With r²SCAN, we obtain for Sc3AlO in Pm-3m an interband part of Im ε(ω) at a photon energy of 3 eV of 11 and an interband part of Im ε(ω) at a photon energy of 5 eV of 6.9.